Calculated properties

Within DFT (r2SCAN), calcium-doped wurtzite ZnO (25% of cation sites) ((0001)-oriented film at -3% biaxial strain, single Zn36Ca12O48 special quasirandom structure, monodomain) (remark: the same calculation in r2SCAN+rVV10 missed its lab check) is found to have a d33,f (clamped film, out-of-plane) of 6.22 pm/V.